Calculated properties

Formula & Case & Functional & Remark & Result \\
\hline
amorphous Ga–O (40 at.% Ga and 60 at.% O) & Mg interstitial, averaged over sites, E$_{F}$ = E$_{VBM}$, μ_Mg from hcp Mg & r²SCAN & the same calculation in HSE06 failed its lab check; a learned potential made the glass; only 1 of 6 sites gave a value & ΔH$_{f}$ of the defect, charge state +1 -2.02 eV \\
amorphous AlN & Zn on Al's site, mean over sites, Fermi level at the valence band's top, against hcp Zn and fcc Al & r²SCAN & the same calculation in HSE06 failed its lab check in oxides; a learned potential made the glass & ΔH$_{f}$ of the defect, charge state 0 3.77 eV; ΔH$_{f}$ of the defect, charge state -1 4.04 eV \\